1. TbCu2Tl intermetallic [Fm-3m]: DFT-PBEsol enthalpy of formation -0.2 eV per atom